Zr5PtFe4 (space group P4/mmm) (spins ferromagnetic) was studied in PBEsol, where its ΔEf equals -0.37 eV atom⁻¹.
A15 triniobium aluminide (pressure: 3 GPa) was studied in MS1, where its volume per atom equals 17.0 Å³/atom.